Relaxed structures from a DFT study of interstitial H near the interface of SiO2 on relaxed Si0.5Ge0.5(001)

They can include metastable forms and reference structures, such as a clean host or a free molecule. Learned potentials proposed many of the starting structures, and made any amorphous part.

A periodic cell (Ge47H5O72Si89, charge +1), relaxed in r2SCAN:
213
Lattice="11.1006 0 0 0 11.1006 0 0.0499 0.6202 30.3851" pbc="T T T"
O 10.557 5.633 0.088
H 2.792 8.411 0.168
O 10.978 0.386 0.289
O 5.384 9.212 0.385
O 3.546 10.985 0.42
Ge 6.651 1.182 0.494
Si 4.722 4.788 0.682
Si 6.631 6.323 0.692
Si 0.98 1.503 0.782
Si 9.918 10.335 0.766
Si 9.599 4.524 0.865
Ge 1.819 7.467 0.886
Si 5.876 8.328 1.678
Si 2.729 0.352 1.799
Ge 5.643 2.94 1.9
Si 8.233 0.196 2.03
Si 2.918 5.666 1.963
Ge 0.01 8.636 1.996
Ge 10.994 3.069 2.086
Si 8.218 5.676 2.274
Ge 4.276 7.229 3.239
Ge 4.141 1.603 3.28
Si 1.454 4.367 3.349
Si 6.994 9.759 3.283
Si 1.557 9.943 3.302
Ge 9.605 1.605 3.436
Ge 9.708 7.172 3.39
Si 6.964 4.187 3.512
Ge 5.547 0.094 4.632
Ge 0.041 0.16 4.691
Si 2.806 2.987 4.722
Ge 0.044 5.73 4.738
Ge 5.542 5.684 4.731
Si 2.865 8.556 4.698
Si 8.362 8.55 4.776
Si 8.334 2.941 4.91
Ge 6.943 1.476 6.142
Ge 1.443 1.574 6.105
Si 4.131 4.347 6.134
Ge 1.475 7.147 6.096
Ge 6.996 7.098 6.114
Si 4.175 9.9 6.112
Si 9.739 9.905 6.124
Si 9.739 4.357 6.159
Ge 0.046 2.981 7.519
Ge 5.559 2.962 7.501
Si 2.781 5.709 7.506
Si 8.352 5.7 7.519
Ge 0.047 8.542 7.508
Ge 5.585 8.537 7.493
Si 2.801 11.249 7.493
Si 8.357 11.226 7.516
Ge 4.144 1.559 8.901
Ge 9.717 1.552 8.888
Si 1.441 4.346 8.903
Si 6.994 4.32 8.889
Ge 4.16 7.116 8.875
Ge 9.71 7.118 8.895
Si 1.454 9.897 8.905
Si 6.995 9.883 8.896
Si 2.801 2.988 10.278
Si 8.365 2.962 10.268
Ge 5.566 5.691 10.26
Ge 11.108 5.677 10.281
Si 2.809 8.516 10.278
Si 8.331 8.524 10.271
Ge 0.039 11.252 10.297
Ge 5.59 11.256 10.284
Si 9.691 9.877 11.637
Ge 1.456 1.597 11.69
Ge 7.013 1.583 11.686
Si 4.157 4.341 11.661
Si 9.704 4.306 11.674
Ge 1.443 7.077 11.659
Ge 6.97 7.109 11.661
Si 4.178 9.88 11.651
Si 8.318 5.668 13.016
Ge 11.074 8.479 12.985
Si 2.85 11.263 13.019
Ge 0.035 3.003 13.107
Ge 5.606 3.048 13.053
Si 2.777 5.644 13.073
Ge 5.543 8.506 13.07
Si 8.374 11.241 13.051
Si 1.396 9.884 14.258
Ge 4.259 1.579 14.414
Ge 9.711 6.993 14.399
Si 7.027 9.842 14.402
Ge 9.708 1.577 14.468
Si 6.945 4.449 14.502
Ge 4.08 7.087 14.457
Si 1.457 4.317 14.559
Si 8.38 8.449 15.748
Si 2.629 8.519 15.712
Si 8.325 3.038 15.796
Ge 0.081 11.211 15.762
Ge 5.71 11.237 15.798
Si 2.826 2.861 15.887
Ge 0.054 5.734 15.958
Ge 5.517 5.833 15.953
Si 10.186 9.389 16.922
Ge 3.748 10.25 16.855
Si 2.007 0.84 16.964
Si 7.129 1.558 17.133
Si 0.838 7.752 17.072
Si 4.221 4.257 17.237
Ge 9.82 4.156 17.328
Si 6.954 7.31 17.262
H 10.812 3.083 17.797
O 8.368 0.901 18.023
O 7.635 6.192 18.221
O 3.273 5.076 18.35
O 6.373 8.452 18.304
H 3.942 9.866 18.314
Si 5.494 2.627 18.402
O 9.766 9.795 18.467
O 1.823 0.736 18.624
O 1.055 7.666 18.722
O 4.324 1.552 18.823
Si 8.803 5.463 19.065
Si 8.899 10.975 19.152
Si 2.878 1.551 19.549
O 0.871 5.202 19.515
O 2.212 3.005 19.598
Si 2.352 4.585 19.595
O 9.831 6.614 19.591
O 6.185 3.109 19.789
Si 0.331 6.701 19.804
Si 6.54 9.094 19.784
O 7.57 10.334 19.824
O 9.861 0.63 20.231
O 5.093 9.614 20.326
O 8.111 4.78 20.373
Si 6.667 4.213 20.847
O 5.546 5.378 20.887
O 7.066 7.981 20.86
O 3.129 1.03 21.043
O 2.961 4.997 21.025
O 3.878 7.415 21.097
O 0.677 7.164 21.31
Si 4.176 5.895 21.553
Si 4.303 8.904 21.559
Si 10.387 11.351 21.718
O 9.907 9.827 21.945
O 3.001 9.725 22.022
O 0.877 11.392 22.034
Si 2.479 11.251 22.218
O 6.79 3.474 22.269
Si 6.826 7.964 22.465
O 9.646 1.203 22.778
O 5.407 8.719 22.759
Si 0.537 6.904 22.893
O 6.813 6.449 23.016
O 11.021 5.449 23.228
O 4.183 5.769 23.169
O 7.996 8.681 23.277
Si 9.536 9.094 23.326
O 1.957 7.064 23.635
O 10.603 7.931 23.563
O 3.014 0.644 23.665
Si 6.471 3.05 23.787
O 5.051 2.304 23.925
O 9.593 3.482 23.924
Si 9.162 1.96 24.105
O 7.556 1.948 24.261
Si 3.196 6.313 24.333
Si 10.03 4.936 24.39
Si 7.137 5.915 24.512
O 8.745 5.879 24.647
O 9.621 10.053 24.593
Si 3.965 1.417 24.721
O 6.539 4.414 24.685
O 2.716 5.054 25.214
O 3.945 7.373 25.291
O 9.806 1.344 25.466
O 3.036 2.454 25.537
O 6.529 6.964 25.599
O 10.795 4.833 25.808
Si 10.16 10.908 25.807
O 4.658 11.52 25.813
O 0.659 10.714 25.991
Si 3.106 3.89 26.248
Si 5.188 7.56 26.307
O 5.252 9.121 26.751
O 4.543 4.16 26.941
Si 4.49 10.519 27.084
O 9.458 10.361 27.174
O 2.901 10.26 27.302
Si 10.507 4.895 27.376
Si 1.44 10.902 27.398
O 2.072 3.881 27.47
O 9.023 5.464 27.728
O 4.966 6.676 27.652
O 1.395 1.362 27.762
O 0.433 6.005 27.998
O 10.753 3.444 28.076
Si 5.104 5.125 28.102
Si 1.161 2.854 28.289
O 6.635 4.645 28.33
Si 10.115 9.748 28.509
O 0.602 10.109 28.547
O 5.01 11.148 28.508
O 10.086 8.131 28.629
Si 7.94 5.362 28.928
Si 11.11 7.014 29.158
O 4.331 4.995 29.526
O 7.455 6.787 29.585
H 1.328 7.674 29.553
H 7.447 2.325 29.66
O 1.584 2.897 29.842
O 9.324 10.339 29.781
O 8.666 4.485 30.102
Si 5.059 11.284 30.141

A periodic cell (Ge47H5O72Si89, charge -1), relaxed in r2SCAN:
213
Lattice="11.1006 0 0 0 11.1006 0 0.0499 0.6202 30.3851" pbc="T T T"
O 10.969 0.402 0.306
O 5.417 9.238 0.403
O 3.563 11.042 0.399
Ge 6.67 1.198 0.52
Si 4.669 4.818 0.739
Si 6.613 6.319 0.71
Si 0.979 1.504 0.814
Si 9.636 4.567 0.828
Si 9.923 10.32 0.779
Ge 2.397 8.028 1.174
Si 5.871 8.329 1.7
Si 2.732 0.327 1.803
Ge 0.072 8.587 1.85
Ge 5.647 2.962 1.905
Si 2.903 5.795 1.944
Si 8.252 0.207 2.042
Ge 11.01 3.109 2.095
Si 8.246 5.692 2.266
Si 1.571 9.87 3.208
Ge 4.144 1.607 3.273
Si 1.506 4.417 3.321
Ge 4.338 7.169 3.284
Ge 9.748 7.222 3.335
Si 7.013 9.764 3.289
Ge 9.644 1.609 3.449
Si 7.013 4.181 3.514
Ge 5.552 0.096 4.629
Ge 0.091 0.135 4.655
Si 2.819 3.009 4.712
Ge 0.058 5.753 4.706
Si 2.896 8.543 4.653
Ge 5.625 5.665 4.765
Si 8.4 8.553 4.769
Si 8.37 2.936 4.91
Ge 6.96 1.479 6.134
Ge 1.448 1.581 6.085
Si 4.17 4.343 6.133
Si 9.767 4.376 6.148
Ge 7.054 7.095 6.129
Ge 1.5 7.159 6.076
Si 4.172 9.893 6.098
Si 9.758 9.933 6.114
Si 2.81 0.157 7.479
Ge 0.072 2.994 7.507
Ge 5.575 2.955 7.504
Si 2.8 5.709 7.489
Si 8.392 5.707 7.534
Ge 5.604 8.538 7.474
Ge 0.063 8.551 7.49
Si 8.367 11.223 7.514
Ge 4.161 1.551 8.899
Ge 9.733 1.562 8.872
Si 7.013 4.321 8.885
Si 1.462 4.351 8.898
Ge 4.176 7.12 8.861
Ge 9.746 7.125 8.899
Si 1.469 9.899 8.894
Si 7.003 9.882 8.892
Si 2.818 2.987 10.273
Si 8.382 2.962 10.265
Ge 0.034 5.681 10.286
Ge 5.578 5.691 10.251
Si 2.823 8.517 10.272
Si 8.347 8.525 10.266
Ge 5.598 11.246 10.286
Ge 0.048 11.254 10.284
Si 9.703 9.881 11.633
Ge 1.466 1.595 11.683
Ge 7.026 1.58 11.681
Si 4.169 4.343 11.658
Si 9.72 4.308 11.671
Ge 1.462 7.079 11.664
Ge 6.982 7.107 11.655
Si 4.187 9.877 11.655
Ge 5.617 3.046 13.049
Si 8.329 5.665 13.014
Ge 11.085 8.481 12.984
Si 2.854 11.259 13.021
Ge 0.046 3.001 13.105
Si 2.791 5.643 13.079
Ge 5.553 8.501 13.07
Si 8.383 11.24 13.052
Si 1.401 9.882 14.266
Ge 4.265 1.58 14.41
Ge 9.719 6.994 14.398
Si 7.034 9.84 14.403
Ge 9.717 1.576 14.469
Si 6.954 4.446 14.501
Ge 4.091 7.086 14.463
Si 1.463 4.315 14.561
Si 2.634 8.514 15.722
Si 8.328 3.033 15.8
Si 8.382 8.444 15.751
Ge 0.085 11.209 15.773
Ge 5.713 11.235 15.796
Si 2.83 2.857 15.889
Ge 0.058 5.734 15.964
Ge 5.526 5.83 15.956
Si 10.188 9.382 16.923
Ge 3.753 10.25 16.859
Si 2.012 0.839 16.973
Si 7.127 1.554 17.134
Si 0.841 7.749 17.086
Si 4.224 4.255 17.234
Ge 9.816 4.158 17.335
Si 6.955 7.308 17.269
H 10.804 3.087 17.82
O 8.361 0.895 18.034
O 7.634 6.199 18.244
O 6.368 8.447 18.317
H 3.945 9.872 18.321
Si 5.495 2.629 18.402
O 3.278 5.077 18.353
O 9.752 9.777 18.47
O 1.831 0.735 18.638
O 1.05 7.668 18.743
O 4.333 1.553 18.85
Si 8.8 5.46 19.079
Si 8.894 10.961 19.153
O 0.871 5.199 19.515
Si 2.881 1.553 19.562
O 2.216 3.008 19.605
Si 2.354 4.588 19.594
O 9.83 6.608 19.612
O 6.188 3.126 19.784
Si 0.33 6.696 19.82
Si 6.531 9.091 19.795
O 7.565 10.329 19.837
O 9.868 0.608 20.226
O 5.084 9.616 20.337
O 8.104 4.786 20.394
Si 6.655 4.222 20.856
O 5.535 5.39 20.891
O 7.052 7.983 20.878
O 2.957 5.005 21.026
O 3.117 1.04 21.062
O 3.871 7.424 21.123
O 0.674 7.138 21.332
Si 4.168 5.899 21.57
Si 4.296 8.915 21.577
Si 10.377 11.328 21.719
O 9.926 9.794 21.941
O 2.992 9.738 22.032
O 0.864 11.403 22.05
Si 2.467 11.263 22.241
O 6.748 3.477 22.274
Si 6.816 7.974 22.485
O 9.588 1.163 22.755
O 5.402 8.742 22.773
Si 0.531 6.881 22.92
O 6.787 6.461 23.035
O 4.166 5.755 23.181
O 11.029 5.424 23.261
O 7.995 8.692 23.282
Si 9.542 9.088 23.337
O 1.954 7.06 23.649
O 10.587 7.907 23.573
O 2.999 0.652 23.684
Si 6.439 3.055 23.798
O 9.525 3.473 23.806
O 5.017 2.318 23.937
Si 9.122 1.951 24.075
O 7.518 1.938 24.252
Si 9.994 4.885 24.378
Si 3.185 6.297 24.358
Si 7.125 5.919 24.531
O 8.734 5.869 24.619
O 9.642 10.064 24.582
O 6.522 4.417 24.692
Si 3.947 1.422 24.755
O 2.687 5.037 25.219
O 3.947 7.35 25.305
O 9.786 1.361 25.43
O 3.017 2.455 25.566
O 6.526 6.972 25.611
O 10.693 4.659 25.8
Si 10.153 10.928 25.812
O 4.659 11.521 25.822
O 0.654 10.758 25.981
Si 3.065 3.892 26.288
Si 5.18 7.552 26.339
O 5.228 9.119 26.752
O 4.496 4.175 26.977
Si 4.478 10.523 27.109
O 9.437 10.389 27.16
O 2.884 10.285 27.287
Si 10.41 4.843 27.374
Si 1.419 10.92 27.41
O 2.013 3.892 27.483
O 8.902 5.362 27.677
O 4.967 6.666 27.671
O 1.386 1.38 27.767
O 0.302 6.007 27.872
O 10.706 3.419 28.117
Si 5.06 5.119 28.164
Si 1.122 2.859 28.327
O 6.572 4.598 28.398
Si 10.079 9.742 28.509
O 0.564 10.126 28.523
O 5.018 11.149 28.514
O 10.024 8.133 28.578
Si 7.897 5.327 28.952
Si 0.055 7.058 29.077
H 1.328 7.693 29.333
O 4.273 5.018 29.569
O 7.417 6.761 29.584
H 7.474 2.321 29.682
O 9.305 10.378 29.767
O 1.577 2.899 29.862
H 2.752 8.744 30.036
O 8.665 4.482 30.114
Si 5.077 11.302 30.159
O 10.617 6.244 30.371

A periodic cell (Ge47H5O72Si89, net moment 1 μB), relaxed in r2SCAN:
213
Lattice="11.1006 0 0 0 11.1006 0 0.0499 0.6202 30.3851" pbc="T T T"
O 10.465 5.526 0.106
O 10.961 0.385 0.31
O 5.366 9.196 0.399
O 3.534 10.98 0.421
Ge 6.646 1.168 0.511
Ge 1.69 7.335 0.469
Si 4.699 4.787 0.689
Si 6.617 6.309 0.72
Si 0.965 1.496 0.797
Si 9.934 10.298 0.797
Si 9.53 4.453 0.888
Si 5.854 8.311 1.695
Si 2.716 0.338 1.804
Ge 5.634 2.94 1.905
Si 2.855 5.749 1.863
Ge 0.111 8.582 1.909
Si 8.236 0.175 2.038
Ge 10.971 3.046 2.109
Si 8.202 5.66 2.301
Ge 4.237 7.19 3.214
Ge 4.132 1.598 3.276
Si 1.46 4.394 3.295
Ge 9.737 7.188 3.332
Si 6.983 9.749 3.285
Si 1.539 9.909 3.283
Ge 9.597 1.58 3.455
Si 6.944 4.179 3.532
Ge 5.537 11.188 4.629
Ge 0.043 0.132 4.683
Si 2.792 3.001 4.693
Ge 0.038 5.729 4.704
Ge 5.516 5.686 4.72
Si 2.863 8.542 4.681
Si 8.376 8.532 4.75
Si 8.327 2.931 4.916
Ge 6.934 1.466 6.142
Ge 1.438 1.572 6.079
Si 4.12 4.343 6.126
Si 9.741 4.358 6.142
Ge 1.467 7.137 6.078
Ge 6.998 7.085 6.09
Si 4.166 9.888 6.101
Si 9.734 9.892 6.117
Ge 0.046 2.978 7.501
Ge 5.55 2.958 7.492
Si 2.771 5.703 7.497
Si 8.351 5.695 7.504
Ge 0.045 8.53 7.498
Ge 5.589 8.529 7.475
Si 2.796 11.248 7.476
Si 8.353 11.215 7.511
Ge 4.139 1.553 8.892
Ge 9.716 1.551 8.874
Si 1.434 4.339 8.895
Si 6.992 4.316 8.877
Ge 4.159 7.112 8.86
Ge 9.706 7.111 8.885
Si 1.451 9.893 8.891
Si 6.99 9.874 8.889
Ge 5.565 5.688 10.249
Si 2.798 2.984 10.27
Si 8.364 2.961 10.258
Ge 11.104 5.674 10.274
Si 2.811 8.514 10.267
Si 8.33 8.519 10.264
Ge 0.037 11.25 10.285
Ge 5.587 11.251 10.274
Ge 1.442 7.074 11.646
Si 4.179 9.877 11.645
Si 9.691 9.875 11.627
Ge 1.455 1.593 11.683
Ge 7.012 1.579 11.675
Si 4.156 4.339 11.65
Si 9.702 4.306 11.669
Ge 6.968 7.105 11.655
Ge 5.607 3.046 13.043
Si 8.319 5.67 13.014
Ge 11.077 8.479 12.975
Si 8.374 11.238 13.043
Si 2.852 11.261 13.015
Ge 0.036 3.002 13.099
Si 2.778 5.644 13.063
Ge 5.546 8.506 13.067
Si 1.397 9.882 14.253
Ge 4.264 1.579 14.409
Ge 9.713 7.002 14.396
Ge 4.079 7.087 14.449
Si 7.031 9.843 14.403
Ge 9.709 1.574 14.458
Si 6.945 4.447 14.495
Si 1.458 4.319 14.551
Si 2.629 8.518 15.709
Si 8.326 3.033 15.787
Si 8.389 8.459 15.757
Ge 0.085 11.213 15.756
Ge 5.717 11.24 15.801
Si 2.829 2.863 15.88
Ge 5.519 5.837 15.942
Ge 0.057 5.741 15.95
Ge 3.751 10.25 16.85
Si 10.194 9.407 16.94
Si 2.011 0.843 16.957
Si 7.138 1.563 17.141
Si 0.839 7.757 17.075
Si 4.225 4.262 17.226
Ge 9.822 4.156 17.312
Si 6.956 7.312 17.253
H 10.813 3.085 17.788
O 8.37 0.925 18.055
O 7.629 6.187 18.212
O 3.274 5.082 18.338
O 6.383 8.455 18.3
H 3.939 9.867 18.311
Si 5.496 2.634 18.396
O 9.8 9.841 18.487
O 1.826 0.739 18.619
O 1.059 7.659 18.725
O 4.328 1.549 18.801
Si 8.8 5.455 19.048
Si 8.911 11 19.183
Si 2.888 1.55 19.538
O 0.869 5.189 19.498
O 2.227 3.006 19.591
Si 2.356 4.586 19.582
O 9.829 6.608 19.572
O 6.168 3.107 19.796
Si 0.328 6.686 19.794
Si 6.553 9.091 19.782
O 7.587 10.327 19.833
O 9.84 0.67 20.284
O 5.106 9.616 20.321
O 8.11 4.77 20.356
Si 6.665 4.217 20.843
O 5.55 5.388 20.873
O 7.07 7.971 20.853
O 3.152 1.034 21.03
O 2.963 5.005 21.011
O 3.879 7.421 21.09
O 0.665 7.13 21.305
Si 4.179 5.899 21.544
Si 4.313 8.907 21.554
Si 10.399 11.395 21.765
O 3.015 9.736 22.008
O 9.915 9.873 21.982
O 0.9 11.414 22.023
Si 2.499 11.264 22.214
O 6.796 3.489 22.267
Si 6.835 7.957 22.46
O 5.416 8.715 22.751
O 9.723 1.263 22.858
Si 0.524 6.872 22.889
O 6.829 6.446 23.016
O 10.982 5.433 23.241
O 4.195 5.761 23.156
O 8.006 8.683 23.258
Si 9.544 9.095 23.337
O 10.612 7.928 23.544
O 1.954 7.009 23.613
O 3.04 0.664 23.652
Si 6.481 3.065 23.789
O 5.069 2.307 23.93
Si 9.189 1.964 24.206
O 9.684 3.475 24.176
O 7.578 1.975 24.25
Si 3.201 6.285 24.326
Si 10.064 4.984 24.495
Si 7.138 5.926 24.525
O 9.615 10.021 24.621
Si 3.985 1.417 24.731
O 6.537 4.426 24.684
O 8.739 5.888 24.68
H 2.255 9.37 24.659
O 2.742 5.02 25.202
O 3.936 7.359 25.276
O 9.721 1.273 25.571
O 3.053 2.442 25.552
O 6.513 6.984 25.59
O 4.678 11.515 25.814
O 10.88 5.077 25.88
Si 10.123 10.841 25.873
O 0.629 10.715 26.03
Si 3.14 3.88 26.263
Si 5.166 7.562 26.308
O 5.213 9.12 26.749
O 4.59 4.154 26.92
Si 4.479 10.529 27.099
O 9.444 10.229 27.211
O 2.886 10.317 27.311
Si 1.417 10.94 27.43
O 2.133 3.892 27.501
Si 10.604 5.053 27.464
O 4.945 6.672 27.642
O 1.36 1.409 27.747
O 9.098 5.563 27.794
O 10.794 3.545 28.066
Si 5.147 5.123 28.085
O 0.563 6.08 28.147
O 6.699 4.699 28.236
Si 1.169 2.898 28.304
O 5.016 11.142 28.519
Si 10.131 9.699 28.577
O 0.595 10.162 28.587
O 10.176 8.105 28.763
Si 7.969 5.396 28.937
Si 0.163 7.054 29.383
O 4.404 4.953 29.515
O 7.436 6.793 29.613
H 7.421 2.303 29.661
O 9.309 10.346 29.803
O 1.575 2.898 29.86
O 8.582 4.443 30.117
Si 5.051 11.271 30.16
H 2.771 8.955 30.336

A periodic cell (Ge47H5O72Si89, charge -1), relaxed in r2SCAN:
213
Lattice="11.1006 0 0 0 11.1006 0 0.0499 0.6202 30.3851" pbc="T T T"
H 2.801 8.246 -0.003
O 10.684 5.233 0.101
O 10.997 0.268 0.244
O 5.388 9.139 0.397
Ge 6.668 1.101 0.516
Ge 1.76 7.232 0.467
O 3.551 10.91 0.477
Si 9.921 10.178 0.617
Si 4.715 4.724 0.715
Si 6.626 6.253 0.73
Si 0.959 1.395 0.772
Si 9.57 4.351 0.866
Si 5.86 8.253 1.697
Si 2.708 0.279 1.83
Ge 0.127 8.516 1.818
Ge 5.66 2.873 1.907
Si 2.881 5.673 1.896
Si 8.286 0.065 1.98
Ge 10.959 2.922 2.117
Si 8.255 5.61 2.267
Ge 4.253 7.128 3.23
Ge 4.142 1.549 3.281
Si 1.459 4.304 3.284
Ge 9.774 7.147 3.297
Si 7.007 9.692 3.269
Si 1.519 9.829 3.265
Ge 9.596 1.464 3.453
Si 6.986 4.131 3.509
Ge 5.555 11.132 4.618
Si 2.803 2.946 4.7
Ge 5.555 5.632 4.716
Ge 0.049 5.669 4.682
Si 2.864 8.485 4.673
Si 8.401 8.473 4.733
Ge 0.056 11.156 4.689
Si 8.345 2.861 4.898
Ge 6.944 1.416 6.137
Ge 1.45 1.51 6.079
Si 4.141 4.295 6.12
Si 9.755 4.299 6.128
Ge 7.026 7.035 6.088
Ge 1.477 7.074 6.07
Si 4.177 9.834 6.09
Si 9.744 9.83 6.122
Ge 0.064 2.93 7.498
Ge 5.565 2.91 7.493
Si 8.372 5.641 7.503
Si 2.791 5.656 7.495
Ge 0.06 8.472 7.499
Ge 5.607 8.482 7.468
Si 2.814 11.197 7.477
Si 8.366 11.167 7.509
Ge 4.152 1.51 8.895
Ge 9.729 1.508 8.873
Si 1.452 4.295 8.895
Si 7.005 4.272 8.878
Ge 4.175 7.072 8.859
Ge 9.722 7.061 8.891
Si 1.465 9.844 8.891
Si 7.003 9.832 8.891
Si 2.816 2.946 10.277
Si 8.381 2.921 10.262
Ge 0.024 5.632 10.282
Ge 5.582 5.652 10.252
Si 2.828 8.476 10.271
Si 8.347 8.48 10.267
Ge 0.052 11.21 10.286
Ge 5.604 11.214 10.28
Si 9.705 9.841 11.636
Ge 7.027 1.547 11.685
Ge 1.466 1.559 11.687
Si 4.173 4.308 11.661
Si 9.715 4.27 11.676
Ge 1.459 7.04 11.656
Ge 6.982 7.074 11.662
Si 4.191 9.847 11.651
Si 8.335 5.64 13.022
Ge 11.095 8.45 12.988
Si 2.866 11.235 13.022
Ge 0.051 2.972 13.109
Ge 5.628 3.023 13.058
Si 2.799 5.619 13.078
Ge 5.56 8.481 13.074
Si 8.391 11.212 13.056
Si 1.414 9.86 14.266
Ge 4.274 1.56 14.419
Ge 9.727 6.971 14.408
Si 7.04 9.822 14.414
Ge 9.722 1.554 14.476
Si 6.96 4.433 14.517
Ge 4.097 7.07 14.467
Si 1.471 4.295 14.561
Si 2.648 8.504 15.729
Si 8.348 3.027 15.812
Si 8.398 8.432 15.76
Ge 0.105 11.195 15.771
Ge 5.728 11.227 15.813
Si 2.845 2.853 15.894
Ge 0.079 5.72 15.97
Ge 5.536 5.834 15.974
Si 10.207 9.375 16.928
Ge 3.767 10.239 16.875
Si 2.029 0.837 16.976
Si 7.143 1.557 17.15
Si 0.858 7.74 17.094
Ge 9.852 4.144 17.348
Si 4.225 4.266 17.25
Si 6.988 7.302 17.297
H 10.849 3.074 17.816
O 8.394 0.898 18.02
O 7.673 6.162 18.227
H 3.967 9.858 18.337
Si 5.511 2.651 18.417
O 3.273 5.082 18.367
O 6.446 8.434 18.369
O 9.784 9.784 18.471
O 1.84 0.76 18.636
O 1.074 7.681 18.745
O 4.334 1.584 18.84
Si 8.845 5.457 19.088
Si 8.945 10.986 19.156
Si 2.887 1.58 19.566
O 2.209 3.031 19.623
Si 2.386 4.612 19.648
O 0.918 5.262 19.641
O 9.857 6.626 19.603
O 6.191 3.166 19.794
Si 6.611 9.102 19.842
O 7.616 10.363 19.844
Si 0.348 6.761 19.869
O 9.941 0.657 20.185
O 8.151 4.778 20.394
O 5.154 9.612 20.36
Si 6.697 4.24 20.878
O 5.608 5.433 20.942
O 7.16 8.03 20.944
O 3.147 1.05 21.05
O 3.053 4.986 21.058
O 3.924 7.432 21.153
O 0.633 7.322 21.353
Si 4.23 5.916 21.623
Si 4.362 8.92 21.606
Si 10.423 11.476 21.715
O 3.055 9.746 22.033
O 0.915 11.361 22.026
O 9.76 10.051 22.055
Si 2.517 11.265 22.238
O 6.792 3.483 22.281
O 9.811 1.527 22.644
Si 6.899 8.005 22.553
O 5.467 8.758 22.803
Si 0.541 7.142 22.965
O 6.846 6.485 23.083
O 4.194 5.792 23.236
O 10.955 5.739 23.329
O 8.059 8.691 23.4
Si 9.527 9.324 23.477
O 2.009 7.159 23.62
O 10.743 8.285 23.648
O 3.081 0.671 23.658
Si 6.551 3.064 23.822
O 9.55 3.754 23.869
Si 9.303 2.185 24.026
O 5.159 2.276 23.985
O 7.704 2.004 24.22
Si 3.176 6.352 24.38
Si 10.028 5.135 24.501
Si 7.142 5.966 24.599
Si 4.007 1.437 24.749
O 6.611 4.433 24.708
O 9.486 10.344 24.691
O 8.736 6.049 24.812
O 2.647 5.095 25.236
O 10.083 1.648 25.319
O 3.905 7.4 25.355
O 3.059 2.514 25.472
O 6.46 6.979 25.657
O 0.703 10.809 25.849
Si 10.217 11.214 25.846
O 10.825 4.948 25.882
O 4.645 11.547 25.867
Si 3.083 3.916 26.252
Si 5.138 7.587 26.385
O 5.216 9.148 26.792
O 4.527 4.231 26.905
Si 4.432 10.533 27.131
H 9.118 8.765 27.349
O 2.853 10.274 27.299
O 9.628 11 27.298
Si 1.333 10.817 27.353
O 2.089 3.787 27.489
Si 10.588 5.019 27.48
O 4.919 6.703 27.724
O 1.282 1.273 27.827
O 9.074 5.518 27.796
O 10.784 3.524 28.118
Si 5.115 5.136 28.107
O 0.508 6.131 28.08
O 6.662 4.682 28.229
Si 1.128 2.792 28.311
Si 9.909 9.562 28.323
O 0.495 9.82 28.296
O 4.968 11.142 28.552
Si 7.945 5.362 28.933
O 10.155 8.087 29.246
Si 0.175 6.989 29.44
O 4.389 4.919 29.539
O 7.404 6.751 29.612
H 7.414 2.255 29.659
O 9.228 10.321 29.659
O 1.581 2.829 29.863
O 8.556 4.411 30.116
Si 5.054 11.223 30.184
